r2SCAN+rVV10 predicts that RbBCl3 [Pnnm] has a cell volume per atom of 24 Å^3/atom.
r2SCAN gives LaPtIn<sub>3</sub> [I4mm] a mean atoms-in-molecules (AIM) basin volume for La of 24.7 Å³, a mean atoms-in-molecules (AIM) basin volume for Pt of 27.7 Å³ and a mean atoms-in-molecules (AIM) basin volume for In of 24.0 Å³.
r2SCAN predicts that CrTiVSe<sub>4</sub> [Cm] has a distance between the nearest titanium and selenium atoms of 2.52 Å, a distance between the nearest chromium and selenium atoms of 2.53 Å and a distance between the nearest vanadium and selenium atoms of 2.55 Å.
r2SCAN with spin–orbit coupling predicts that C<sub>10</sub>H<sub>16</sub>O<sub>4</sub> [P2<sub>1</sub>] has a bandgap (r2SCAN, SOC included) of 4.71 eV.
r2SCAN predicts that AlB2-type MoB<sub>2</sub> has a molybdenum 4d density of states at the Fermi energy per eV per molybdenum atom of 1.09 and a boron 2p density of states at the Fermi energy per eV per boron atom of 0.15.
r2SCAN+rVV10 shifted to the HSE06 gap predicts that Rb<sub>4</sub>VS<sub>4</sub> [P4<sub>2</sub>/nmc] has a long-wavelength refractive index of 1.90, an ion-clamped dielectric constant of 3.61, an index of refraction n for 589 nm light of 2.09, a static electronic birefringence of 0.011, a Δn at 589 nm of 0.071 and a direct absorption onset at α = 1 μm⁻¹ of 2.07 eV.
r2SCAN gives La2FeZn2Ge4 [I4/mmm] a logarithmic volume derivative of the magnetic moment of 0.75 and a bulk modulus under hydrostatic loading of 78.2 GPa.
r2SCAN with spin–orbit coupling predicts that Ba3CaTe4 [Cmmm] has a VB spin splitting of 0.00 meV, a linear-in-k valence-band spin-splitting parameter of 0.00 eV Å, a conduction-band spin splitting Δ<sub>c</sub> of 0.00 meV and a SOC-induced spin-splitting parameter α (conduction band) of 0.00 eV Å.
r2SCAN+rVV10 gives C<sub>12</sub>H<sub>18</sub>N<sub>4</sub>NiO<sub>3</sub> [P-1] a mean atoms-in-molecules (AIM) basin volume for N of 11.5 Å³, a mean atoms-in-molecules (AIM) basin volume for H of 5.5 Å³, a mean atoms-in-molecules (AIM) basin volume for Ni of 12.0 Å³, a mean atoms-in-molecules (AIM) basin volume for C of 7.6 Å³ and a mean atoms-in-molecules (AIM) basin volume for O of 17.9 Å³.
r2SCAN gives Cu<sub>2</sub>ZnSiSe<sub>3</sub>S [Cm] a mean atoms-in-molecules (AIM) basin volume for Cu of 14.6 Å³, a mean atoms-in-molecules (AIM) basin volume for Zn of 14.3 Å³, a mean atoms-in-molecules (AIM) basin volume for Si of 8.5 Å³, a mean atoms-in-molecules (AIM) basin volume for Se of 28.4 Å³ and a mean atoms-in-molecules (AIM) basin volume for S of 24.9 Å³.
r2SCAN+rVV10 predicts that Au<sub>3</sub>Bi<sub>5</sub>Sb [P31m] has an ε″ (interband, 3 eV) of 5.8 and an ε″ (interband, 5 eV) of 3.3.
r2SCAN predicts that La<sub>15</sub>Y<sub>4</sub>Mg [P4/mmm] has a formation enthalpy of 0.0 eV per atom.
r2SCAN+U shifted to the HSE06 gap gives Co(SO<sub>4</sub>)<sub>2</sub> [P1] a calculated absorption threshold measured from the band-gap energy of 0.00 eV, a direct absorption onset at α = 10 μm⁻¹ of 1.56 eV, a 589 nm absorption coefficient due to k-conserving transitions of 9.4 per μm and a maximum theoretical PV efficiency for a 0.5-micrometer-thick absorber (direct absorption only) of 32.7 %.
r2SCAN predicts that RhIr5Ga6 [Cmmm] has a ρλ along the worst axis of 18.2 ×10⁻¹⁶ Ω m².
r2SCAN predicts that Sc6PtGa2 [Immm] has a mean atoms-in-molecules (AIM) basin volume for Sc of 15.0 Å³, a mean atoms-in-molecules (AIM) basin volume for Pt of 40.1 Å³ and a mean atoms-in-molecules (AIM) basin volume for Ga of 27.8 Å³.
r2SCAN gives Ba<sub>3</sub>Mg<sub>2</sub>Ag<sub>4</sub> [C2/m] a barium 5d density of states at the Fermi energy per eV per barium atom of 1.08 and a silver 4d density of states at the Fermi energy per eV per silver atom of 0.031.
r2SCAN+rVV10 shifted to the HSE06 gap gives delta-ZnCl<sub>2</sub> a real part of the refractive index for E ∥ a at 589 nm of 1.77, a refractive index n<sub>b</sub> at 589 nm of 1.77 and a n (E ∥ c, λ = 589 nm) of 1.78. As measured, ZnCl2 (phase not stated) has a refractive index of 1.681 (at 589 nm, in the basal plane, hexagonal crystals) and a refractive index of 1.713 (single crystal, at 589.3 nm, along c, birefringent uniaxial form).
r2SCAN gives Pd<sub>4</sub>AgAl<sub>5</sub> [P4/mmm] (remark: metallic, and in good metals electrons carry most of the heat) an electronic thermal conductivity from the Wiedemann–Franz law at room temperature of 84 W/mK, a bulk-to-shear modulus ratio of 2.88, a longitudinal sound velocity of 5.44 km/s, a transverse speed of sound of 2.65 km/s, an average elastic wave velocity v<sub>m</sub> of 2.98 km/s, a Debye temperature of 363 K and a glass limit of κ<sub>lat</sub> of 1.0 W/mK.
r2SCAN+U shifted to the HSE06 gap gives K<sub>3</sub>V<sub>3</sub>O<sub>8</sub> [P-3m1] a direct absorption onset at α = 1 μm⁻¹ of 2.92 eV, a calculated absorption threshold measured from the band-gap energy of 0.09 eV, a direct absorption onset at α = 10 μm⁻¹ of 3.71 eV, a 589 nm absorption coefficient due to k-conserving transitions of 0.00 per μm and a maximum theoretical PV efficiency for a 0.5-micrometer-thick absorber (direct absorption only) of 3.4 %.
r2SCAN gives Sr<sub>2</sub>LaPaO<sub>6</sub> [P2<sub>1</sub>/c] a Pa 5f orbital occupancy per atom of 1.5, a band center ε_5f − E<sub>VBM</sub> of occupied Pa states of -1.26 eV, an O 2p orbital occupancy per atom of 4.9 and a band center ε_2p − E<sub>VBM</sub> of occupied O states of -1.45 eV.
r2SCAN predicts that Zr<sub>3</sub>CoGe<sub>2</sub> [Pnma] has a principal EFG component V<sub>zz</sub> at the Co site of 4.04 ×10²¹ V/m², a Co quadrupolar asymmetry parameter η<sub>Q</sub> of 0.71, an absolute value of the nuclear quadrupole coupling constant of cobalt of 41.0 MHz and a highest-frequency Co NQR line of 8.32 MHz.
r2SCAN gives Ba2PtZn6 [P-3m1] an absolute value of the nuclear quadrupole coupling constant of zinc of 16.8 MHz and a highest-frequency Zn NQR line of 5.04 MHz.
r2SCAN+U predicts that Sr<sub>2</sub>UNpO<sub>6</sub> [P2<sub>1</sub>/c] has an electron effective mass m<sub>e</sub>* at 5° from a of 2.0 m_0, an electron effective mass at 5° from the normal to the ab plane of 3.2 m_0 and a m<sub>e</sub>* along b of 3.3 m_0.
r2SCAN+rVV10 gives KHgPdCl<sub>6</sub> [C2] an abs(m<sub>spin</sub>) on Pd (SOC) of 0.55 μ_B.